DFT results

Au5SnSi (P4/mmm)
functional: DFT (r2SCAN)
average Bader charge of Au: -0.35 e
average Bader charge of Sn: 0.76 e
average Bader charge of Si: 0.96 e